First-principles data

[r²SCAN ΔSCF on r²SCAN+rVV10 geometries] monoclinic HfO2(001) after fluorination, with 7.6 F atoms/nm² in bridge sites, surface Hf atom (bonded to 4 O and 2 F, and to O of the adsorbate; 1.0 Å below the adsorbate-free surface's top heavy atom; one of 2 alike) beside reacted Si(OEt)4 (split into C6H15O3Si (on Hf and O) and C2H5O (on Hf)), surface coverage 0.95 nm⁻² (remark: its lab check passed, but had no case like this; one of several forms of this termination; the surface is metastable, as it has a lower form; its calibration, in a metal, may not carry over; other products may be lower; less sure for a transition metal in a compound): core-level Hf 4f7/2 binding energy (from the vacuum level of the adsorbate-free surface, calibrated to one measured line) = 22.77 eV
[PBEsol ΔSCF on r²SCAN+rVV10 geometries] bare MgO(100), Hf atom (bonded to 4 N, and to O of the surface) of intact adsorbed Hf(NEtMe)4, coverage 0.71 per nm² (remark: its lab check passed, but had no case like this; its calibration, in a metal, may not carry over; less sure for a transition metal in a compound): core-level Hf 4f7/2 binding energy (from the vacuum level of the adsorbate-free surface, calibrated to one measured line) = 19.81 eV
[r²SCAN ΔSCF on r²SCAN+rVV10 geometries] clean Ta(110) surface, Hf atom (in Cl3Hf; bonded to 3 Cl, and to 3 Ta of the surface) of the adsorbed product of the step HfCl4 → HfCl3* + Cl*, surface coverage 0.81 nm⁻² (remark: its lab check passed, but had no case like this; its calibration, in a metal, may not carry over; the product may have lower forms; less sure for a transition metal in a compound): core-level Hf 4f7/2 binding energy (from the Fermi level, calibrated to one measured line) = 15.07 eV
[r²SCAN ΔSCF on r²SCAN+rVV10 geometries] bare 4H-SiC(11-20), Hf atom (bonded to 4 Cl, and to C of the surface) of intact adsorbed HfCl4, coverage 0.93 per nm² (remark: its lab check passed, but had no case like this; its calibration, in a metal, may not carry over; less sure, as electrons probably drifted into a level that the hole pulls down; less sure for a transition metal in a compound): core-level Hf 4f7/2 binding energy (from the vacuum level of the adsorbate-free surface, calibrated to one measured line) = 22.63 eV
[r²SCAN ΔSCF on r²SCAN+rVV10 geometries] hydroxylated hexagonal La2O3(0001) with a surface OH concentration of 10.0 × 10¹⁴ cm⁻², Hf atom (in C4H13HfN2O; bonded to O and 2 N, and to 3 O of the surface) of the adsorbed product of the step O-Hf(NMe2)3* + H2O → O-Hf(NMe2)2(OH)* + HNMe2 (earlier: Hf(NMe2)4 binds at O-H and loses NMe2 as HNMe2), surface coverage 0.83 nm⁻² (remark: its lab check passed, but had no case like this; one of several forms of this termination; the surface is metastable, as it has a lower form; its calibration, in a metal, may not carry over; the product may have lower forms; a little less sure, as it converged slowly; less sure for a transition metal in a compound): core-level Hf 4f7/2 binding energy (from the vacuum level of the adsorbate-free surface, calibrated to one measured line) = 18.88 eV
[HSE06 ΔSCF on r²SCAN+rVV10 geometries] hydroxylated monoclinic ZrO2(-111), with 2.3 terminal OH, 2.3 bridging OH and 2.3 H2O per nm², Hf atom (in C9H24HfN3; bonded to 3 N, and to 3 O of the surface) of the adsorbed product of the step O-H* + Hf(NEtMe)4 → O-Hf(NEtMe)3* + HNEtMe, coverage 0.75 per nm² (remark: its lab check passed, but had no case like this; its calibration, in a metal, may not carry over; the product may have lower forms; less sure for a transition metal in a compound): core-level Hf 4f7/2 binding energy (from the vacuum level of the adsorbate-free surface, calibrated to one measured line) = 20.51 eV
[r²SCAN ΔSCF on r²SCAN+rVV10 geometries] hydroxylated anatase TiO2(001), with 4.7 terminal OH per nm², Hf atom (bonded to 4 Br, and to 4 O of the surface) of intact adsorbed HfBr4, coverage 0.78 per nm² (remark: its lab check passed, but had no case like this; the real surface's full reconstruction is left out; its calibration, in a metal, may not carry over; less sure for a transition metal in a compound): core-level Hf 4f7/2 binding energy (from the vacuum level of the adsorbate-free surface, calibrated to one measured line) = 22.39 eV
[HSE06 ΔSCF on r²SCAN+rVV10 geometries] Si(100)-(2×1) slab with one OH at the same end of every dimer in a row and one H at the opposite end, Hf atom (in C16H41HfN4; bonded to 4 N, and to O of the surface) of reacted Hf(NEt2)4 (turned into C16H41HfN4 (with H from the slab, on O)), surface coverage 0.42 nm⁻² (remark: its lab check passed, but had no case like this; the surface is metastable, as it has a lower form; its calibration, in a metal, may not carry over; other products may be lower; less sure for a transition metal in a compound): core-level Hf 4f7/2 binding energy (from the vacuum level of the adsorbate-free surface, calibrated to one measured line) = 20.17 eV